In2GaN3 in P-3m1 / DFT-r2SCAN (remark: without LO-TO splitting) / highest Γ-point phonon frequency: 585 cm⁻¹